1. ScRh$_{2}$NiB [P4/mmm, no. 123]: DFT (PBEsol) density of states within about 0.2 eV of the Fermi energy 0.055 states/eV per atom